Relaxed structures from a DFT study of these cases:
- a Si vacancy with added H near the interface of SiO2 on Si0.75Ge0.25(001) strained to Si
- a Si vacancy near the interface of SiO2 on Si0.75Ge0.25(001) strained to Si

They can include metastable forms and reference structures, such as a clean host or a free molecule. Learned potentials proposed many of the starting structures, and made any amorphous part.

A periodic cell (Ge20H7O69Si112, charge +1), relaxed in r2SCAN:
208
Lattice="10.8886 0 0 0 10.8886 0 0.5327 0.1803 30.2467" pbc="T T T"
O 2.841 8.183 0.156
O 8.355 2.7 0.257
Si 4.44 4.109 0.631
Si 1.682 7.087 0.59
Si 3.96 9.308 0.625
Si 1.309 1.266 0.703
Si 9.172 9.092 0.744
Si 7.276 1.556 0.759
Si 9.475 3.766 0.838
Si 7.491 7.359 0.759
Si 2.846 5.403 1.84
Si 5.615 8.189 1.93
Si 2.852 0.024 1.971
Si 8.361 5.511 1.977
Si 0.127 8.191 1.966
Si 5.715 2.762 2.054
Si 8.321 10.838 2.09
Si 0.083 2.594 2.177
Si 4.242 6.76 3.247
Si 4.251 1.388 3.319
Si 1.545 4.051 3.311
Si 1.504 9.534 3.341
Si 7.038 4.135 3.398
Si 9.747 6.789 3.384
Si 6.887 9.533 3.399
Si 9.649 1.26 3.51
Si 2.913 8.154 4.644
Si 2.919 2.743 4.709
Ge 5.571 5.433 4.735
Si 8.335 8.176 4.706
Si 8.355 2.738 4.777
Ge 0.196 5.388 4.762
Ge 0.159 10.803 4.834
Ge 5.55 10.896 4.784
Ge 1.559 1.371 6.137
Ge 1.605 6.804 6.13
Ge 6.987 6.821 6.133
Si 4.194 9.48 6.128
Ge 6.977 1.39 6.173
Si 9.713 4.034 6.173
Si 4.244 4.057 6.151
Si 9.653 9.459 6.186
Si 8.351 5.41 7.504
Si 0.163 8.119 7.507
Si 5.589 8.181 7.514
Si 2.887 10.853 7.519
Si 0.179 2.696 7.554
Si 5.602 2.74 7.55
Si 2.948 5.424 7.554
Si 8.339 10.867 7.553
Si 4.225 1.361 8.855
Si 9.681 1.351 8.924
Si 1.57 4.045 8.876
Si 7.014 4.068 8.895
Si 4.308 6.804 8.932
Si 9.698 6.768 8.861
Si 1.522 9.471 8.86
Si 6.941 9.522 8.888
Ge 11.044 5.367 10.238
Si 8.327 8.134 10.192
Si 2.926 8.19 10.244
Si 2.941 2.726 10.256
Si 8.347 2.737 10.303
Ge 5.714 5.433 10.345
Ge 11.057 10.809 10.277
Ge 5.559 10.904 10.271
Ge 1.598 1.314 11.631
Ge 1.571 6.75 11.617
Si 9.568 9.459 11.621
Ge 6.92 1.42 11.701
Si 9.731 4.04 11.709
Si 4.293 4.062 11.669
Si 4.221 9.528 11.679
Ge 7.172 6.812 11.808
Si 11.013 8.113 12.855
Si 11.09 2.63 12.986
Si 2.965 5.408 13.028
Si 5.622 8.201 13.001
Si 8.223 10.814 12.991
Si 2.892 10.874 13.112
Si 5.609 2.828 13.166
Si 8.713 5.483 13.269
Si 9.588 1.301 14.231
Si 1.554 4.027 14.299
Si 4.27 6.893 14.346
Si 1.351 9.444 14.297
Si 6.838 9.569 14.439
Si 4.192 1.452 14.526
Si 7.066 4.245 14.5
Ge 10.89 5.434 15.388
H 9.059 7.413 15.422
Si 2.789 8.201 15.621
Si 10.824 10.771 15.605
Si 8.35 2.675 15.676
Si 2.997 2.986 15.919
Ge 5.749 5.772 15.855
Ge 5.532 10.948 15.924
Si 8.096 8.377 16.004
O 0.991 0.947 16.274
Si 10.055 3.724 16.863
Si 1.635 6.627 16.894
Si 4.106 4.662 17.043
Si 3.864 9.655 17.086
Si 7.223 1.258 17.155
Si 9.323 9.89 17.193
Si 0.759 2.078 17.417
O 2.291 2.636 17.411
O 2.809 5.613 17.438
Ge 6.774 7.237 17.579
O 8.336 0.203 17.742
H 2.888 10.598 17.696
H 9.611 4.243 18.169
O 0.891 7.231 18.2
O 6.619 2.15 18.368
O 4.862 4.153 18.395
O 9.916 9.094 18.494
O 11.114 1.319 18.737
Si 5.182 8.603 18.662
Si 6.179 3.525 19.1
O 7.445 4.55 19.13
Si 10.546 7.727 19.116
O 9.475 6.505 19.167
Si 7.909 6.097 19.402
O 5.834 9.881 19.474
O 4.594 7.584 19.806
Si 10.868 1.274 20.34
O 5.748 3.182 20.598
O 11.092 8.142 20.579
O 9.285 1.19 20.718
O 0.612 2.634 20.905
O 0.673 10.798 20.898
O 4.617 0.83 21.031
O 7.685 6.379 20.989
Si 5.589 10.436 20.987
O 3.189 2.986 21.269
Si 4.482 7.708 21.428
Si 4.657 2.385 21.481
Si 10.934 9.441 21.544
O 7.013 10.884 21.573
O 1.534 4.993 21.662
Si 8.575 0.229 21.829
Si 1.714 3.371 21.82
O 2.969 7.306 21.806
O 4.879 9.235 21.822
O 9.345 9.691 21.781
O 5.465 6.704 22.214
Si 6.964 6.145 22.431
Si 2.272 6.084 22.604
O 6.959 4.579 22.857
O 0.777 9.16 22.946
O 5.181 2.557 23.001
O 8.745 0.9 23.282
O 1.441 2.843 23.318
O 3.43 5.249 23.367
O 7.662 6.99 23.621
O 1.276 6.695 23.712
Si 6.197 3.515 23.826
H 1.916 3.227 24.063
Si 0.63 8.107 24.164
O 9.973 7.838 24.464
O 7.216 2.561 24.636
Si 8.086 1.197 24.721
O 5.342 4.377 24.899
Si 3.91 5.116 24.896
Si 8.567 7.249 24.939
O 7.166 10.807 25.155
O 1.341 8.694 25.472
O 2.757 4.181 25.557
O 4.029 6.573 25.57
O 8.766 5.84 25.732
O 9.309 1.443 25.751
O 7.927 8.364 25.931
O 5.412 8.844 25.963
H 2.845 10.631 26.095
Si 6.862 9.563 26.159
O 0.754 2.683 26.402
Si 2.134 9.473 26.644
Si 4.515 7.673 26.657
Si 10.142 2.244 26.872
Si 2.03 3.561 26.857
O 9.352 3.627 27.21
Si 8.972 5.208 27.21
O 3.209 8.409 27.274
O 3.106 2.619 27.608
O 5.27 4.171 27.654
O 6.925 10.19 27.659
O 1.625 4.797 27.807
O 5.369 6.854 27.78
O 1.079 9.99 27.762
O 10.174 6.04 27.946
O 5.381 1.463 27.969
O 7.588 5.39 28.02
O 10.324 1.208 28.116
Si 4.569 2.829 28.254
Si 6.011 5.465 28.319
Si 6.16 0.249 28.719
Si 0.583 5.541 28.784
Si 11.018 10.788 28.793
O 9.927 9.752 29.417
O 1.39 6.741 29.512
O 5.107 10.215 29.541
H 7.752 7.289 29.572
O 7.231 0.944 29.705
O 4.448 3.114 29.85
O 10.943 4.46 29.856
O 5.79 5.37 29.934
H 2.381 2.402 29.983
O 0.968 0.354 30.099

A periodic cell (Ge20H7O69Si112, charge -1), relaxed in r2SCAN:
208
Lattice="10.8886 0 0 0 10.8886 0 0.5327 0.1803 30.2467" pbc="T T T"
O 2.796 8.24 0.126
O 8.31 2.751 0.235
Si 4.399 4.139 0.648
Si 1.638 7.146 0.578
Si 3.923 9.358 0.602
Si 1.27 1.332 0.705
Si 7.439 7.42 0.736
Si 9.134 9.142 0.727
Si 7.241 1.605 0.763
Si 9.421 3.823 0.828
Si 2.794 5.45 1.821
Si 2.816 0.081 1.948
Si 5.564 8.241 1.916
Si 8.299 5.569 1.952
Si 0.081 8.246 1.952
Si 5.676 2.802 2.06
Si 8.285 10.886 2.079
Si 10.917 2.652 2.166
Si 4.186 6.813 3.234
Si 4.198 1.439 3.312
Si 1.483 4.114 3.298
Si 1.455 9.597 3.325
Si 6.986 4.195 3.391
Si 9.676 6.855 3.357
Si 6.835 9.59 3.379
Si 9.598 1.316 3.506
Si 2.85 8.207 4.63
Si 2.857 2.8 4.689
Ge 0.116 5.455 4.726
Ge 5.511 5.489 4.729
Si 8.271 8.234 4.693
Ge 5.492 0.053 4.761
Si 8.294 2.793 4.765
Ge 0.108 10.859 4.828
Ge 1.502 1.439 6.13
Ge 6.906 1.442 6.149
Si 4.167 4.116 6.139
Si 9.645 4.11 6.147
Ge 1.506 6.87 6.1
Ge 6.917 6.889 6.128
Si 4.137 9.536 6.109
Si 9.582 9.521 6.178
Si 8.264 0.048 7.537
Si 5.524 2.783 7.523
Si 10.998 2.783 7.522
Si 2.831 5.48 7.515
Si 8.282 5.475 7.488
Si 5.506 8.235 7.515
Si 10.973 8.182 7.505
Si 2.833 10.908 7.497
Si 6.928 4.12 8.849
Si 1.461 9.548 8.834
Si 4.165 1.407 8.854
Si 9.617 1.454 8.879
Si 1.494 4.099 8.886
Si 9.629 6.816 8.868
Si 4.145 6.867 8.883
Si 6.886 9.571 8.88
Ge 5.518 5.449 10.213
Si 8.262 8.189 10.194
Ge 10.987 10.922 10.198
Si 2.857 2.755 10.262
Si 8.296 2.841 10.272
Ge 10.982 5.425 10.269
Si 2.78 8.223 10.262
Ge 5.493 10.943 10.269
Si 9.607 9.553 11.532
Ge 6.885 1.498 11.642
Ge 6.907 6.817 11.618
Ge 1.493 1.383 11.66
Si 4.19 4.102 11.666
Ge 1.418 6.85 11.702
Si 4.099 9.583 11.658
Si 9.614 4.157 11.754
Si 5.524 8.242 12.916
Si 8.229 10.883 12.859
Si 10.989 2.709 13.042
Si 2.892 5.48 13.041
Si 10.769 8.166 13
Si 5.557 2.837 13.127
Si 8.317 5.614 13.135
Si 2.791 10.885 13.135
Si 7.134 9.323 14.196
Si 9.599 1.225 14.266
Si 1.599 4.004 14.333
Si 1.336 9.396 14.341
Si 4.302 1.318 14.45
Si 4.293 6.89 14.359
Si 7.017 4.179 14.498
Si 9.001 7.5 14.513
H 10.174 6.201 15.474
Si 10.562 10.412 15.633
Si 8.34 2.575 15.695
Si 2.756 8.079 15.687
Ge 5.713 10.713 15.744
Si 3.093 2.857 15.79
Ge 5.892 5.85 15.873
Ge 0.331 5.139 15.981
O 0.477 0.24 16.877
O 2.248 2.171 17.042
Si 10.074 3.377 17.024
Si 4.289 4.544 17.017
Si 4.008 9.537 16.989
Si 7.3 1.005 17.132
Si 8.946 9.211 17.085
Si 1.88 6.444 17.169
Si 0.743 1.717 17.468
Ge 7.157 7.425 17.538
H 3.166 10.587 17.624
O 8.273 10.654 17.63
O 3.133 5.514 17.682
O 5.042 3.775 18.237
O 9.947 8.718 18.313
H 9.65 3.734 18.394
O 6.878 1.895 18.456
O 1.176 7.098 18.489
Si 5.345 8.562 18.608
O 0.673 1.523 19.062
Si 6.348 3.309 19.053
O 7.497 4.467 19.075
Si 10.652 7.518 19.145
O 9.664 6.22 19.207
Si 8.04 5.995 19.347
O 5.85 9.891 19.461
O 4.712 7.543 19.749
Si 10.988 1.244 20.517
O 5.839 3.071 20.562
O 11.01 8.066 20.63
O 9.361 1.121 20.687
O 7.796 6.291 20.95
Si 5.607 10.407 20.972
O 0.699 10.696 20.995
O 4.617 0.784 21.089
O 3.236 2.968 21.242
O 0.586 2.501 21.385
Si 4.558 7.655 21.357
Si 4.708 2.355 21.461
Si 10.9 9.357 21.588
O 7.028 10.888 21.561
O 3.045 7.223 21.747
Si 8.595 0.211 21.801
O 1.579 4.907 21.82
O 4.925 9.18 21.798
O 9.319 9.65 21.833
Si 1.834 3.295 22.002
O 5.55 6.664 22.154
Si 7.05 6.117 22.373
Si 2.373 6.052 22.636
O 7.029 4.565 22.855
O 5.217 2.584 22.988
O 0.742 9.079 22.995
O 8.777 0.921 23.24
O 3.565 5.257 23.393
O 1.844 2.776 23.527
O 7.721 6.989 23.574
Si 6.247 3.518 23.817
O 1.434 6.689 23.782
H 2.314 3.263 24.21
Si 0.676 8.042 24.22
O 10.046 7.67 24.543
O 7.259 2.558 24.629
Si 8.145 1.208 24.687
O 5.426 4.372 24.928
Si 4.017 5.148 24.928
Si 8.571 7.211 24.931
O 7.236 10.819 25.144
O 1.345 8.69 25.523
O 2.839 4.266 25.62
O 4.139 6.614 25.571
O 9.385 1.463 25.697
O 8.646 5.801 25.743
O 7.963 8.377 25.894
O 5.455 8.892 25.979
H 2.859 10.633 26.103
Si 6.917 9.589 26.155
O 0.776 2.767 26.401
Si 4.577 7.711 26.676
Si 2.159 9.477 26.672
Si 10.176 2.269 26.846
Si 2.06 3.619 26.88
O 9.335 3.616 27.198
Si 8.949 5.194 27.213
O 3.253 8.421 27.282
O 3.116 2.64 27.608
O 5.268 4.21 27.667
O 6.964 10.23 27.652
O 1.653 4.836 27.85
O 5.431 6.893 27.796
O 1.119 10 27.798
O 5.392 1.494 27.949
O 10.182 6.045 27.868
O 10.358 1.221 28.073
O 7.607 5.368 28.091
Si 4.577 2.856 28.26
Si 6.024 5.487 28.355
Si 6.163 0.275 28.707
Si 0.563 5.584 28.775
Si 11.025 10.811 28.794
O 9.911 9.791 29.392
O 1.335 6.809 29.493
H 7.696 7.371 29.545
O 5.093 10.236 29.5
O 7.211 0.979 29.704
O 4.441 3.135 29.849
O 10.883 4.517 29.835
H 2.325 2.464 29.967
O 5.761 5.402 29.956
O 0.942 0.401 30.103

A periodic cell (Ge20H7O69Si112, net moment 1 μB), relaxed in r2SCAN:
208
Lattice="10.8886 0 0 0 10.8886 0 0.5327 0.1803 30.2467" pbc="T T T"
O 2.8 8.234 0.127
O 8.314 2.744 0.233
Si 4.401 4.132 0.637
Si 1.641 7.14 0.572
Si 3.926 9.353 0.596
Si 1.27 1.325 0.698
Si 7.44 7.412 0.726
Si 9.134 9.133 0.716
Si 7.244 1.598 0.756
Si 9.425 3.817 0.821
Si 2.796 5.444 1.813
Si 2.817 0.074 1.94
Si 8.299 5.561 1.942
Si 0.082 8.239 1.943
Si 5.567 8.233 1.908
Si 5.677 2.795 2.051
Si 8.289 10.877 2.07
Si 10.922 2.648 2.16
Si 4.188 6.805 3.224
Si 4.2 1.431 3.301
Si 1.487 4.109 3.29
Si 9.678 6.845 3.345
Si 1.456 9.589 3.314
Si 6.987 4.187 3.381
Si 6.839 9.581 3.37
Si 9.603 1.307 3.495
Si 2.851 8.198 4.617
Ge 5.494 0.044 4.748
Si 2.859 2.791 4.677
Ge 0.116 5.446 4.715
Ge 5.512 5.479 4.718
Si 8.274 8.223 4.682
Si 8.296 2.784 4.751
Ge 0.109 10.849 4.818
Ge 1.504 1.429 6.117
Ge 6.907 1.431 6.134
Si 4.168 4.106 6.126
Si 9.646 4.098 6.135
Ge 1.505 6.862 6.086
Ge 6.919 6.877 6.116
Si 4.139 9.527 6.094
Si 9.584 9.51 6.167
Si 5.524 2.769 7.508
Si 10.999 2.771 7.508
Si 2.827 5.469 7.496
Si 8.282 5.46 7.476
Si 5.508 8.224 7.497
Si 10.977 8.172 7.495
Si 2.836 10.899 7.482
Si 8.263 10.923 7.52
Si 4.162 1.397 8.841
Si 6.927 4.102 8.836
Si 1.466 9.539 8.822
Si 9.617 1.436 8.86
Si 1.492 4.089 8.871
Si 9.63 6.804 8.851
Si 4.143 6.857 8.859
Si 6.883 9.561 8.863
Si 2.853 2.746 10.248
Ge 5.5 5.425 10.186
Si 2.79 8.216 10.246
Si 8.263 8.177 10.171
Ge 10.999 10.921 10.184
Si 8.289 2.81 10.257
Ge 10.979 5.412 10.257
Ge 5.489 10.931 10.254
Si 9.608 9.55 11.502
Ge 6.877 1.474 11.637
Ge 6.884 6.807 11.572
Ge 1.494 1.38 11.655
Si 4.186 4.087 11.655
Si 9.625 4.114 11.728
Ge 1.443 6.821 11.677
Si 4.1 9.579 11.65
Si 5.517 8.22 12.903
Si 8.239 10.866 12.851
Si 2.895 5.463 13.04
Si 10.828 8.186 12.953
Si 10.99 2.693 13.052
Si 5.546 2.819 13.116
Si 8.251 5.525 13.065
Si 2.791 10.883 13.127
Si 7.126 9.309 14.184
Si 9.587 1.21 14.273
Si 1.567 4.029 14.342
Si 8.973 7.451 14.253
Si 4.287 1.321 14.449
Si 4.29 6.881 14.357
Si 1.338 9.409 14.353
Si 6.979 4.161 14.508
H 10.106 6.287 15.416
Si 10.56 10.412 15.65
Si 8.335 2.582 15.689
Si 2.768 8.092 15.678
Si 3.08 2.877 15.807
Ge 5.722 10.713 15.761
Ge 5.883 5.855 15.884
Ge 0.281 5.212 15.967
O 0.472 0.278 16.867
Si 10.059 3.418 17.014
Si 4.264 4.57 17.039
Si 4.018 9.537 16.994
Si 7.286 1.047 17.146
O 2.245 2.193 17.063
Si 1.854 6.499 17.166
Si 8.952 9.284 17.195
Si 0.735 1.75 17.477
Ge 7.184 7.428 17.541
H 3.173 10.589 17.624
O 3.079 5.529 17.664
O 8.275 10.724 17.679
O 5.011 3.833 18.276
O 6.834 1.942 18.444
H 9.62 3.766 18.379
O 9.928 8.785 18.424
O 1.158 7.166 18.477
Si 5.366 8.572 18.611
O 0.629 1.543 19.06
Si 6.324 3.35 19.075
O 7.488 4.493 19.075
O 9.674 6.247 19.217
Si 10.655 7.551 19.201
Si 8.052 6.008 19.37
O 5.856 9.905 19.452
O 4.746 7.534 19.732
Si 10.978 1.25 20.53
O 5.835 3.093 20.58
O 9.354 1.12 20.697
O 11.038 8.063 20.685
O 7.807 6.3 20.964
Si 5.612 10.41 20.974
O 0.706 10.704 20.99
O 4.633 0.794 21.085
O 3.235 2.964 21.249
Si 4.564 7.648 21.345
O 0.586 2.508 21.386
Si 4.708 2.362 21.479
Si 10.922 9.376 21.625
O 7.037 10.865 21.563
O 3.049 7.212 21.713
Si 8.598 0.21 21.821
O 1.579 4.909 21.816
O 4.916 9.177 21.775
O 9.338 9.658 21.859
Si 1.833 3.299 22.011
O 5.554 6.661 22.143
Si 7.051 6.118 22.389
Si 2.377 6.057 22.627
O 7.032 4.564 22.86
O 5.223 2.583 23.001
O 0.769 9.117 23.03
O 8.766 0.939 23.247
O 3.568 5.265 23.387
O 1.84 2.778 23.532
O 7.71 6.996 23.584
Si 6.25 3.523 23.831
O 1.445 6.708 23.766
H 2.299 3.268 24.221
Si 0.683 8.05 24.232
O 10.047 7.67 24.512
O 7.258 2.567 24.65
Si 8.142 1.214 24.702
O 5.425 4.386 24.929
Si 4.011 5.155 24.927
Si 8.578 7.215 24.934
O 7.234 10.821 25.147
O 2.834 4.267 25.612
O 4.127 6.62 25.573
O 1.333 8.664 25.558
O 9.386 1.459 25.706
O 8.657 5.805 25.742
O 7.981 8.383 25.897
O 5.467 8.883 25.974
H 2.849 10.625 26.083
Si 6.924 9.587 26.156
O 0.778 2.765 26.4
Si 4.581 7.712 26.676
Si 2.162 9.475 26.68
Si 10.18 2.269 26.85
Si 2.063 3.616 26.875
O 9.339 3.616 27.2
Si 8.954 5.194 27.211
O 3.268 8.432 27.292
O 3.122 2.636 27.597
O 5.276 4.204 27.665
O 6.969 10.223 27.653
O 5.433 6.888 27.793
O 1.135 10.009 27.813
O 5.397 1.489 27.946
O 1.662 4.831 27.851
O 10.187 6.044 27.867
O 10.363 1.223 28.081
O 7.612 5.37 28.089
Si 4.582 2.851 28.252
Si 6.029 5.483 28.35
Si 6.166 0.27 28.703
Si 0.569 5.581 28.77
Si 11.025 10.81 28.797
O 9.909 9.782 29.384
O 1.339 6.806 29.489
H 7.695 7.362 29.536
O 5.096 10.232 29.499
O 7.213 0.971 29.703
O 4.438 3.129 29.843
O 10.89 4.515 29.835
H 2.323 2.446 29.948
O 5.765 5.396 29.953
O 0.923 0.392 30.124

A periodic cell (Ge20H7O69Si112, charge -3), relaxed in r2SCAN:
208
Lattice="10.8886 0 0 0 10.8886 0 0.5327 0.1803 30.2467" pbc="T T T"
O 2.822 8.206 0.12
O 8.335 2.713 0.223
Si 1.669 7.117 0.606
Si 3.939 9.322 0.638
Si 1.302 1.304 0.728
Si 4.409 4.123 0.657
Si 7.259 1.579 0.775
Si 9.442 3.778 0.848
Si 7.468 7.396 0.774
Si 9.152 9.115 0.759
Si 2.816 5.424 1.848
Si 5.584 8.215 1.942
Si 2.836 0.043 1.971
Si 8.332 5.528 1.961
Si 0.101 8.214 1.966
Si 5.693 2.781 2.06
Si 8.296 10.857 2.097
Si 0.044 2.608 2.183
Si 4.219 1.413 3.324
Si 1.507 4.071 3.316
Si 4.205 6.791 3.262
Si 1.481 9.557 3.348
Si 7.016 4.161 3.403
Si 9.705 6.814 3.368
Si 6.86 9.554 3.411
Si 9.608 1.286 3.53
Si 2.88 2.764 4.704
Ge 5.537 5.454 4.743
Si 2.874 8.177 4.657
Si 8.304 8.186 4.697
Si 8.312 2.766 4.786
Ge 0.137 5.415 4.753
Ge 0.126 10.824 4.842
Ge 5.508 10.913 4.787
Ge 1.532 6.839 6.132
Ge 6.954 6.85 6.148
Si 4.156 9.505 6.148
Ge 1.525 1.403 6.155
Ge 6.931 1.414 6.178
Si 4.19 4.082 6.155
Si 9.663 4.07 6.185
Si 9.611 9.469 6.185
Si 2.866 5.446 7.536
Si 8.305 5.436 7.529
Si 5.546 8.198 7.533
Si 11.001 8.155 7.54
Si 2.842 10.872 7.54
Si 8.293 10.877 7.533
Si 11.017 2.736 7.558
Si 5.541 2.759 7.55
Si 4.184 1.383 8.88
Si 9.643 1.358 8.893
Si 1.514 4.078 8.905
Si 6.94 4.086 8.902
Si 4.19 6.839 8.901
Si 9.649 6.795 8.898
Si 1.476 9.517 8.903
Si 6.923 9.537 8.904
Si 8.308 8.182 10.245
Si 2.88 2.74 10.286
Si 8.296 2.717 10.263
Ge 5.551 5.449 10.285
Ge 11.017 5.419 10.294
Si 2.834 8.182 10.293
Ge 5.52 10.907 10.283
Ge 10.975 10.858 10.308
Ge 1.528 1.367 11.694
Ge 6.901 1.41 11.714
Si 9.64 4.03 11.664
Si 4.209 4.081 11.715
Ge 6.966 6.827 11.685
Ge 1.45 6.858 11.742
Si 9.649 9.438 11.698
Si 4.158 9.56 11.697
Si 8.357 5.428 13.036
Si 5.573 8.246 13.015
Si 8.235 10.804 12.989
Si 11.035 2.735 13.056
Si 2.87 5.442 13.078
Si 5.572 2.815 13.174
Si 10.76 7.969 13.172
Si 2.838 10.883 13.154
H 9.419 6.449 13.514
Si 9.614 1.282 14.252
Si 1.36 9.376 14.257
Si 4.254 6.894 14.369
Si 4.186 1.441 14.527
Si 1.461 4.139 14.459
Si 7.037 4.175 14.514
Si 6.944 9.482 14.472
Si 10.889 10.71 15.575
Si 8.418 2.665 15.721
Si 2.749 8.135 15.687
Si 8.439 8.097 15.697
Ge 10.897 5.561 15.773
Ge 5.784 5.765 15.839
Si 3.007 3.004 15.911
Ge 5.579 10.916 15.885
O 1.08 0.83 16.305
Si 10.15 3.638 16.984
Si 9.361 9.714 17.047
Si 7.313 1.162 17.135
Si 4.207 4.621 17.059
Si 1.765 6.495 17.095
Si 3.941 9.591 17.056
Si 0.83 1.982 17.412
O 2.349 2.584 17.417
Ge 6.984 7.252 17.443
O 3.05 5.619 17.675
O 8.375 10.912 17.664
H 3.037 10.506 17.812
O 5.009 3.962 18.33
H 9.684 3.88 18.372
O 1.116 7.201 18.442
O 9.983 8.976 18.409
O 6.813 2.007 18.459
Si 5.342 8.555 18.571
O 0.396 1.207 18.784
Si 6.324 3.417 19.073
O 7.539 4.494 19.141
Si 10.63 7.673 19.123
O 9.589 6.419 19.202
Si 7.992 6.062 19.325
O 5.921 9.856 19.449
O 4.752 7.55 19.766
Si 10.933 1.242 20.338
O 5.847 3.138 20.593
O 11.038 8.14 20.641
O 9.336 1.182 20.696
O 0.648 2.609 20.94
O 7.733 6.35 20.946
Si 5.632 10.423 20.927
O 4.643 0.81 21.011
O 0.695 10.79 21
O 3.253 2.989 21.237
Si 4.72 2.369 21.436
Si 4.568 7.697 21.359
O 1.59 4.982 21.637
Si 10.919 9.434 21.584
O 7.028 10.917 21.566
O 3.045 7.294 21.744
Si 8.591 0.26 21.807
Si 1.779 3.36 21.792
O 4.93 9.227 21.787
O 9.338 9.714 21.853
O 5.52 6.707 22.216
Si 7.022 6.14 22.375
Si 2.335 6.09 22.546
O 6.996 4.582 22.86
O 5.207 2.556 22.98
O 0.761 9.158 22.999
O 8.743 0.972 23.252
O 1.544 2.855 23.312
O 3.477 5.26 23.346
O 7.724 6.982 23.584
O 1.341 6.693 23.668
Si 6.21 3.523 23.806
H 2.013 3.279 24.037
Si 0.666 8.068 24.175
O 10.03 7.748 24.524
Si 8.101 1.225 24.7
O 7.214 2.578 24.653
O 5.351 4.376 24.889
Si 3.934 5.138 24.878
Si 8.578 7.23 24.93
O 7.198 10.821 25.141
O 1.385 8.636 25.491
O 2.763 4.234 25.554
O 4.063 6.596 25.551
O 9.335 1.463 25.72
O 8.707 5.827 25.748
O 7.949 8.382 25.895
O 5.439 8.857 25.952
H 2.845 10.611 26.086
Si 6.888 9.582 26.151
O 0.767 2.716 26.384
Si 4.552 7.68 26.652
Si 2.149 9.452 26.656
Si 10.162 2.253 26.858
Si 2.042 3.592 26.852
O 9.355 3.624 27.197
Si 8.97 5.204 27.223
O 3.25 8.412 27.281
O 3.124 2.639 27.574
O 5.291 4.175 27.647
O 6.933 10.212 27.646
O 1.631 4.808 27.819
O 5.415 6.852 27.754
O 1.083 9.976 27.753
O 10.191 6.044 27.909
O 5.374 1.464 27.963
O 10.349 1.201 28.076
O 7.606 5.37 28.062
Si 4.577 2.84 28.257
Si 6.024 5.463 28.342
Si 6.157 0.254 28.731
Si 0.579 5.553 28.8
Si 11.034 10.793 28.797
O 9.934 9.78 29.416
O 1.382 6.758 29.507
O 5.104 10.209 29.528
H 7.706 7.342 29.585
O 7.222 0.965 29.699
O 4.435 3.137 29.836
O 10.905 4.47 29.841
O 5.761 5.382 29.937
H 2.36 2.46 30.015
O 1.01 0.392 30.057
